DFT results

Calculations on tetragonal Ni12MgSi3 (nickel magnesium silicide) (P4/mmm) with PBEsol+SOC yield a magnetic moment of 0.07 μB/atom.

Calculations on monoclinic nickel diselenide (C2/m) ((001) plane strained biaxially by +3.6%, remaining dimensions unchanged) with HSE12 yield a computed band gap of 0.00 eV.

With r2SCAN meta-GGA, we obtain for tetragonal Fe3Pt12Al intermetallic (P4/mmm) (biaxially strained by +2.25% in the (001) plane) a density of states within about 0.4 eV of the Fermi level of 0.673 states/eV per atom, a spin polarisation near the Fermi level of -3.85 % and a largest spin moment on one atom of 3.566 μB.

Calculations on Cr4AgZnSe8 (F-43m) with GGA-PBEsol yield a volume of 20.4 Å³/atom.

With HSE03+SOC, we obtain for tetragonal Zr5WZn2 intermetallic (I4/mmm) (biaxially strained by -1% in the (110) plane) a computed band gap of 0.00 eV.

With SCAN, we obtain for elpasolite CoCs2F6K a density of states within about 0.2 eV of the Fermi level of 0.832 states/eV per atom, a spin polarisation near the Fermi level of -100 % and a largest spin moment on one atom of 3.221 μB.

With rSCAN, we obtain for Nb2MoWSe8 (Pm) (-2% biaxial strain in the (001) plane) (remark: doubtful: the cells may differ in a second way, such as a distortion that only some of them made, so their differences needn't come from the stated change) a density of states within about 0.4 eV of the Fermi level of 0.401 states/eV per atom.

With rev-vdW-DF2, we obtain for monoclinic Br4InOW (C2/m) (biaxially strained by -1.5% in the (100) plane) a volume of 25.3 Å³/atom.

With GW (G0W0 from PBEsol), we obtain for Sr4MgZnSb4 (Cm) a computed smallest direct gap of 1.261 eV.

Calculations on orthorhombic AuCeOS (Cmme) (shear strain of +1.8% between the [010] and [001] directions) with PBEsol+SOC (remark: doubtful: the run may have ended in a false, metastable or unconverged electronic or spin state) yield a density of states within about 0.2 eV of the Fermi level of 1.691 states/eV per atom, a largest spin moment on one atom of 0.673 μB and a largest orbital moment on one atom, in size of 0.701 μB.

With r2SCAN meta-GGA, we obtain for orthorhombic PbSn2HgTe4 (lead tin mercury telluride) (Imma) (Imma-ordered, unlike-pair fraction 62%) a density of 7.504 g/cm³, a mean distance to the nearest neighbour of 3.158 Å, a lattice constant a of 8.987 Å, a lattice constant b of 12.78 Å and a lattice constant c of 8.905 Å.

Calculations on monoclinic Cl2OSe (P21/m) with r²SCAN+D3(BJ) yield an onset of strong absorption (10 per μm) of 3.649 eV, a reflectance at 589 nm of 13.22 %, a refractive index at 589 nm of 2.143, an extinction coefficient at 589 nm of 0.000, a refractive index at 193 nm of 1.290 and an extinction coefficient at 193 nm of 0.459.

Calculations on trigonal Co5NiCu4 intermetallic (P3m1) with GGA-PBEsol yield a volume of 10.8 Å³/atom.

Calculations on MnTiSb2 (P-3m1) (spins up-up-down) with HSE06 hybrid DFT yield a computed band gap of 0.00 eV.

With MACE-MPA-0 (machine-learned potential), we obtain for Pb3Cd2Se5 (R-3m) a volume of 27.3 Å³/atom.

With PET-OMAD-S (machine-learned potential), we obtain for rhombohedral Pb4S4SeZn (R3m) a lowest optical phonon at the zone centre (negative if imaginary) of 29.16 cm⁻¹.